Calculated properties

- intermetallic Co2Cu5Ni5 [C2/m]: DFT (PBEsol) volume 10.8 Å3/atom